DFT results

CsFSe2V2 (P4/mmm)
functional: r2SCAN meta-GGA
mass per unit volume: 4.94 g/cm³
formation energy with respect to competing phases: 4 meV per atom
cohesive energy Ec: 4.32 eV per atom

C2LaNaO6 (Pmc21)
functional: DFT (PBE)
mass per unit volume: 3.51 g/cm³
formation energy with respect to competing phases: 20 meV per atom
cohesive energy Ec: 6.11 eV per atom

BiHfMg (P4/nmm)
functional: DFT (PBE)
mass per unit volume: 9.34 g/cm³
formation energy with respect to competing phases: -70 meV per atom
cohesive energy Ec: 3.73 eV per atom
electronic DOS g(EF): 0.28 per eV per atom

TlMnWCl6 (P-6)
functional: r²SCAN+U
mass per unit volume: 4.24 g/cm³
formation energy with respect to competing phases: 70 meV per atom

MnO3V (R-3)
functional: r²SCAN+rVV10
mass per unit volume: 4.97 g/cm³
formation energy with respect to competing phases: -2 meV per atom
cohesive energy Ec: 5.83 eV per atom

Au2C6Cs2N6Pt (C2/m)
functional: r2SCAN meta-GGA
mass per unit volume: 4.19 g/cm³
formation energy with respect to competing phases: 310 meV per atom
cohesive energy Ec: 5.07 eV per atom

AlCNSi (P3m1)
functional: r2SCAN meta-GGA
mass per unit volume: 3.24 g/cm³
formation energy with respect to competing phases: 38 meV per atom
cohesive energy Ec: 6.09 eV per atom

CdGeO3 (C2/c)
functional: DFT (PBE)
mass per unit volume: 5.65 g/cm³
formation energy with respect to competing phases: 0 meV per atom
cohesive energy Ec: 4.20 eV per atom
experimental value: density 5.7 g/cm³ (diopside type, direct density measurement)

BaHgTe2 (R-3m)
functional: r²SCAN+rVV10
mass per unit volume: 4.69 g/cm³
formation energy with respect to competing phases: 190 meV per atom
cohesive energy Ec: 2.95 eV per atom

Au2MgO4 (I41/a)
functional: r²SCAN+rVV10
mass per unit volume: 9.83 g/cm³
formation energy with respect to competing phases: -23 meV per atom
cohesive energy Ec: 3.99 eV per atom

CsMnO4 (I41/amd)
functional: DFT (PBE)
mass per unit volume: 3.36 g/cm³
formation energy with respect to competing phases: 5 meV per atom
cohesive energy Ec: 4.44 eV per atom
experimental value: CsMnO4 (Pnma): density 3.6 g/cm³

In2LiP3Zn (I-4m2)
functional: r2SCAN meta-GGA
mass per unit volume: 4.39 g/cm³
formation energy with respect to competing phases: 36 meV per atom
cohesive energy Ec: 3.03 eV per atom

HgS4SiTl2 (I-42m)
functional: r²SCAN+rVV10
mass per unit volume: 6.56 g/cm³
formation energy with respect to competing phases: 23 meV per atom
cohesive energy Ec: 3.38 eV per atom

B2CoGd (Pnma)
functional: r2SCAN meta-GGA
mass per unit volume: 8.45 g/cm³
cohesive energy Ec: 5.71 eV per atom

Ag2KS4Sb (I-42m)
functional: r²SCAN+rVV10
mass per unit volume: 4.26 g/cm³
formation energy with respect to competing phases: 8 meV per atom
cohesive energy Ec: 3.27 eV per atom

CrCuF6 (P21/c)
functional: r²SCAN+U
mass per unit volume: 4.24 g/cm³
formation energy with respect to competing phases: 11 meV per atom

GeMn2SiTe6 (R3)
functional: r2SCAN meta-GGA
mass per unit volume: 5.47 g/cm³
formation energy with respect to competing phases: 1 meV per atom
cohesive energy Ec: 3.15 eV per atom
electronic DOS g(EF): 0.43 per eV per atom

Ag2BeO2 (Ibam)
functional: r2SCAN meta-GGA
mass per unit volume: 5.68 g/cm³
formation energy with respect to competing phases: 368 meV per atom
cohesive energy Ec: 3.96 eV per atom

GdGeRh2Si (I4mm)
functional: DFT (PBE)
mass per unit volume: 8.90 g/cm³
formation energy with respect to competing phases: -4 meV per atom
cohesive energy Ec: 5.69 eV per atom
electronic DOS g(EF): 0.40 per eV per atom

Gd3Se2Si (Immm)
functional: r²SCAN+rVV10
mass per unit volume: 7.31 g/cm³
formation energy with respect to competing phases: -6 meV per atom
cohesive energy Ec: 5.58 eV per atom
electronic DOS g(EF): 0.31 per eV per atom

Y2Pt3Al (Immm)
functional: r2SCAN meta-GGA
mass per unit volume: 11.20 g/cm³
formation energy with respect to competing phases: 58 meV per atom
cohesive energy Ec: 6.06 eV per atom
electronic DOS g(EF): 0.39 per eV per atom

π-Al9FeMg3Si5
functional: DFT (PBE)
mass per unit volume: 2.83 g/cm³
formation energy with respect to competing phases: 6 meV per atom
cohesive energy Ec: 3.62 eV per atom
electronic DOS g(EF): 0.24 per eV per atom

Hf2TaOs5Ga2 (R-3m)
functional: r2SCAN meta-GGA
mass per unit volume: 17.38 g/cm³
formation energy with respect to competing phases: 53 meV per atom
cohesive energy Ec: 7.15 eV per atom
electronic DOS g(EF): 0.42 per eV per atom

BaMg5Sb4 (Pmmn)
functional: r²SCAN+rVV10
mass per unit volume: 4.15 g/cm³
formation energy with respect to competing phases: 30 meV per atom
cohesive energy Ec: 2.94 eV per atom